DFT results

At the ωB97M-V//r2SCAN+rVV10 level, Zn(iPr)2 adsorbed on hydroxylated α-Al2O3(0001), with 15.3 bridging OH per nm² (coverage 0.73 per nm², intact) (remark: not checked against measurements) shows an adsorption energy (negative if bound) of -0.98 eV.
At the r2SCAN with HSE06 band edges level, a Sr dopant on an Y site in cubic yttrium(III) oxide [Ia-3] (on the 8a site with 6 O neighbours at a mean 2.28 Å, in the growth that favours it most, with chemical potentials relative to the elements of -4.89 eV for Sr and -8.04 eV for Y) (remark: not checked against measurements) shows a charge-state +1 formation energy (E_F at the VB maximum) of 2.13 eV, a charge-state -1 formation energy (E_F at the VB maximum) of 2.74 eV and a defect formation energy with E_F halfway between the VBM and CBM of -0.08 eV.
At the r2SCAN level, Al at the Σ19 (331)[1-10] symmetric tilt grain boundary in fcc Cu (substituting for Cu 0.9 Å from the boundary plane, one solute atom per 1.11 nm²) (remark: this method missed its lab check) shows a segregation energy from substitutional solution in bulk copper (negative when the solute is bound) of 0.01 eV.
At the r2SCAN+rVV10 level, the reaction PH3(g) → PH2* + H* (dissociative adsorption; PH2 goes to the Ga atom and H to the As atom) at the two atoms of one dimer (bare Ga and bare As) on clean c(4×4)α-reconstructed GaAs(001) surface (the dimer is the middle one of its block, 1.28 nm² cell) shows a zero-point correction to E_a from the adsorbed state of -0.12 eV, a zero-point energy correction to the transition-state energy relative to the separated reactants of -0.04 eV, a ZPE(adsorbed state before reaction) − ZPE(separated reactants) of 0.08 eV and a change in the product's energy relative to the separated reactants on including ZPE of 0.03 eV.